Simulation summary

formula, symmetry, system, method, work function [eV]
rhombohedral Mg2Ni3Si (10-11) surface, "R-3m, No. 166", "outermost layer Ni2Si, subsurface Mg", r²SCAN, 4.97
tetragonal Fe4Si7Zr4 (110) surface, "I4/mmm, No. 139", "outermost layer half a plane of Si, subsurface half a plane of Fe, half a plane of Si and 2 Si", r²SCAN, 4.62
tetragonal tin monophosphide (110) surface, -, "outermost layer SnP, subsurface SnP", r²SCAN, 4.29
orthorhombic dicopper trioxide (110) surface, "Cmmm, No. 65", "outermost layer O, subsurface O and 2 Cu", r²SCAN, 7.34
C14 Fe2Nb (0001) surface, -, "outermost layer 3 Fe, subsurface Nb", r²SCAN, 4.38
SrAgBi, P63/mmc, "(10-12) surface, ending in AgBi over 2 Sr", r2SCAN+rVV10, 3.48
hexagonal AgGaSr (0001) surface, "P-6m2, No. 187", "outermost layer half a plane of Sr, subsurface AgGa", r²SCAN, 2.21
orthorhombic cobalt ditelluride (010) surface, -, "outermost layer Te, subsurface Co", r²SCAN, 4.66
Ba2Cu3O4Cl2, I4/mmm, "(001) surface, ending in half a plane of Cl over Ba", r²SCAN, 5.01
orthorhombic Ta3W (001) surface, "Cmmm, No. 65", "outermost layer Ta, subsurface W", r²SCAN, 4.77
fluorite-type PtSn2 (111) surface, "Fm-3m, No. 225", "outermost layer Sn, subsurface Pt", r²SCAN, 4.27
Zr3AuIn2, P4/mmm, "(100) surface, ending in 3 Zr over AuIn2", r²SCAN, 3.31
orthorhombic Ca3N2Sn3Sr4 (021) surface, "Cmmm, No. 65", "outermost layer Sr, subsurface Sn", r²SCAN, 2.61
orthorhombic Au4Ba3In4 (001) surface, "Immm, No. 71", "outermost layer Au, subsurface 2 In", r²SCAN, 3.87
trigonal OTi6 (11-22) surface, "P-31c, No. 163", "outermost layer 3 Ti, subsurface O", r²SCAN, 3.93
marcasite-type cobalt diantimonide (101) surface, -, "outermost layer Sb, subsurface Co", r²SCAN, 4.65
tetragonal CFeMgY2 (110) surface, "P4/mmm, No. 123", "outermost layer MgFeC, subsurface 2 Y", r²SCAN, 3.41
beta-FeP4, C2/c, "(001) surface, ending in P over P and Fe", r²SCAN, 5.25
hexagonal BaIn9Ir2 (10-10) surface, "P6/mmm, No. 191", "outermost layer 2 In, subsurface Ir", r²SCAN, 3.99
monoclinic As4S3Sc8 (010) surface, "C2/m, No. 12", "outermost layer Sc4As2S2, subsurface Sc4As2S", r²SCAN, 3.45
monoclinic C3Nb2Zr2 (001) surface, "C2/m, No. 12", "outermost layer Nb, subsurface C", r²SCAN, 3.58
orthorhombic Ga3Pt5 (010) surface, "Cmmm, No. 65", "outermost layer Pt3Ga, subsurface Ga", r²SCAN, 4.87
orthorhombic Al3Au2Hf2PtZr (010) surface, "Amm2, No. 38", "outermost layer Hf, subsurface Au", r²SCAN, 3.68
trigonal AgBa6Pd2 (10-10) surface, "P-31m, No. 162", "outermost layer Ba2Ag, subsurface Ba2Pd", r²SCAN, 2.41
hexagonal La3Sb5Zr (0001) surface, "P6_3/mcm, No. 193", "outermost layer ZrSb2, subsurface La3Sb3", r2SCAN+rVV10, 3.76
La8SnBi5, I-4, "(101) surface, ending in Bi over La, Bi and 2 La", r2SCAN+rVV10, 3.58
HfCuGe, Pnma, "(100) surface, ending in Hf over Cu", r²SCAN, 3.09
La21Mn8C12Bi7, Fm-3m, "(100) surface, ending in La5Bi5 over 2 C", r²SCAN, 3.19
CrSn3Se6, R3, "(10-11) surface, ending in half a plane of Se over Sn", r2SCAN+rVV10, 5.08
tetragonal B2CNi2U (001) surface, "I4/mmm, No. 139", "outermost layer B, subsurface 2 Ni", r²SCAN, 5.64
tetragonal GeTa2 (110) surface, "I4/mcm, No. 140", "outermost layer half a plane of Ge, subsurface Ta", r²SCAN, 5.09
orthorhombic ruthenium sesquisilicide (110) surface, "Pbcn, No. 60", "outermost layer Si, subsurface Si and Si", r²SCAN, 4.78